DFT results

YPtGaO5 (space group P212121) by r2SCAN+U → volume 11.0 Å^3/atom
MgTi2Au (space group P42/mmc) by DFT-r2SCAN → volume 17.1 Å^3/atom